DFT results

Crystal  Space group  System  Method  Shortest Rh–Rh bond length at peak stress among bonds present in the unstrained crystal [Å]  d_max(Rh–Rh) at peak stress over the neighbour pairs of the undeformed lattice [Å]
cubic metallic rhodium  Fm-3m  in shear on (001) along [100], other stresses relaxed  r²SCAN  2.57  2.94